When AuAgIn4 in P4/mmm, tetragonal is calculated with PBEsol+D3, the average DOS within approximately ±0.4 eV of the Fermi level is 0.340 states/eV per atom. We ran BEEF-vdW on Ti3NiCu8 in P-3m1, trigonal and found that its average DOS within approximately ±0.4 eV of the Fermi level is 0.757 states/eV per atom.